Simulation summary

We ran PBEsol on Cu4PdSb (F-43m) (shear strain of +1.12% between the [001] and [110] directions) and found that its lowest optical phonon at the zone centre (negative if imaginary) is 35.45 cm⁻¹.
When Fe2SiGe (P4/mmm) is calculated with PBEsol, the lowest optical phonon at the zone centre (negative if imaginary) is 195.3 cm⁻¹.
When Ba2Ag2Al (Immm) (on the lattice of Sr2Ag2Al) is calculated with r2SCAN, the lowest optical phonon at the zone centre (negative if imaginary) is 68.87 cm⁻¹.
We ran r2SCAN on Pd3Sr2 (Immm) and found that its lowest optical phonon at the zone centre (negative if imaginary) is 75.33 cm⁻¹.
When Mg2GeO4 (magnesium orthogermanate) (P-3m1) is calculated with SevenNet-l3i5 (machine-learned potential), the lowest optical phonon at the zone centre (negative if imaginary) is 118.7 cm⁻¹.
We ran SevenNet-l3i5 (machine-learned potential) on HgZn3SeTe3 (R3m) (on the lattice of HgZn3STe3) and found that its lowest optical phonon at the zone centre (negative if imaginary) is 20.04 cm⁻¹.
We ran PBEsol on Al2Ti (P6222) and found that its lowest optical phonon at the zone centre (negative if imaginary) is -100.3 cm⁻¹.
We ran rVV10 on CClN (Pmmn) (at p = 6 GPa) and found that its lowest optical phonon at the zone centre (negative if imaginary) is 111.7 cm⁻¹.
When Au3In (Pm-3m) is calculated with HISS, the lowest optical phonon at the zone centre (negative if imaginary) is 56.48 cm⁻¹.
When ordered In0.5Al0.5MoO4 (P-3m1) is calculated with PBEsol, the lowest optical phonon at the zone centre (negative if imaginary) is 27.74 cm⁻¹, the mean electronic relative permittivity is 3.687, the long-wavelength refractive index (mean over directions) is 1.920 and the birefringence (extraordinary less ordinary index) is -0.097.
When ordered CaAl0.75Ga0.25AsO (P1) is calculated with MACE-MPA-0 (machine-learned potential), the lowest optical phonon at the zone centre (negative if imaginary) is 45.02 cm⁻¹.
When Sc5FePo6 (P-31m) is calculated with PBEsol (remark: not the ground state), the lowest optical phonon at the zone centre (negative if imaginary) is -26.65 cm⁻¹.